Calculated properties

crystal  system  functional  remark  result
amorphous HfO2 with 6.7 OH per nm²  reaction [C5HF6O2]* + HfCl4 → Cl* + [C5HF6O2]HfCl3* at a full inhibitor layer of hexafluoroacetylacetone (enol) (bound by Hhfac + OH* → C5HO2F6* + H2O; 2.5 per nm²), less one molecule per cell,, 1.19 nm² cell  ωB97M-V//r2SCAN+rVV10  not checked against measurements; in the adsorbed product the ligand only bridges to the surface; one patch of a glass that a learned potential made; the reference layer relaxed to a lower form  reaction energy (from the separated reactants to the adsorbed products) -1.11 eV
amorphous SiO<sub>2</sub> with 4.1 OH/nm²  reaction O-[C3H9Si]* + ZrCp(NMe2)3 → O-Zr(C5H5)(NMe2)2* + [C3H9Si]NMe2 (ZrCp(NMe2)3 = (cyclopentadienyl)tris(dimethylamido)zirconium) at a full inhibitor layer of (dimethylamino)trimethylsilane (bound by SiMe3(NMe2) + H* → SiC3H9* + C2H7N; 2.8 per nm²), less one molecule per cell,, 1.45 nm² supercell  HSE06-D3(BJ)//r2SCAN+rVV10  not checked against measurements; a higher saddle may lie on the way; from a constrained structure, not a true saddle; one patch of a glass that a learned potential made; the slab has a lower form  transition-state energy (relative to the separated reactants) 2.15 eV; activation barrier (from the adsorbed state) 3.00 eV
bare TiN(100)  Mo(CO)6 adsorbed on a full inhibitor layer of thiophene (bound by thiophene → C4H3S* + ½ H2; 3.9 per nm²), less one molecule per cell,, 1.78 nm² cell, gas at 10 Pa  transition-state theory on r2SCAN+rVV10  not checked against measurements; with estimated vibrations  log10 of the equilibrium fractional coverage by the intact molecule, ignoring reactions (250 °C) -4.0
bare W(110)  H2 adsorbed on a full inhibitor layer of octylphosphonic acid (bound by OctPO3H2 → PC8H18O3* + ½ H2; 5.4 per nm²), 1.48 nm² cell, gas at 10 Pa  transition-state theory on rev-vdW-DF2//r2SCAN+rVV10  r2SCAN+rVV10 missed its lab check on layers' densities and losses  log10 of the equilibrium fractional coverage by the intact molecule, ignoring reactions (250 °C) -10.2
clean Cu(111) surface  reaction [C5H4N]* + Ru(PhEt)(Et-chd) → [C5H4N]Ru(PhEt)* + Et-chd (Ru(PhEt)(Et-chd) = (1-ethyl-1,4-cyclohexadiene)(ethylbenzene)ruthenium) at a full inhibitor layer of pyridine (bound by pyridine → C5H4N* + ½ H2; 4.7 per nm²), lateral cell area 1.48 nm², under 10 Pa of gas  transition-state theory on rev-vdW-DF2//r2SCAN+rVV10  not checked against measurements; a surface atom is drawn up, over an unknown barrier; from a constrained structure, not a true saddle; the final products' energy is unknown; with estimated vibrations  log10 of the net rate per site in s⁻¹, ignoring competing reactions (150 °C) -34.8; log10 of the net rate per site in s⁻¹, ignoring competing reactions (250 °C) -28.0; log10 of the net rate per site in s⁻¹, ignoring competing reactions (350 °C) -23.4
clean Ru(0001) surface  reaction C6H5S* + H2O → PhSH + OH* at a full inhibitor layer of benzenethiol (bound by PhSH → C6H5S* + ½ H2; 1.9 per nm²), 1.57 nm² supercell  r2SCAN+rVV10  -  H-S distance at the transition state (a bond that the reaction forms) 1.38 Å; O-H distance at the transition state (a bond that the reaction breaks) 1.86 Å; S-Ru distance at the transition state (a bond that the reaction breaks, shortest of 3) 2.38 Å; S-Ru distance at the transition state (a bond that the reaction breaks, longest of 3) 3.50 Å; C-Ru distance at the transition state (a bond that the reaction breaks, shortest of 10) 2.13 Å; C-Ru distance at the transition state (a bond that the reaction breaks, longest of 10) 2.93 Å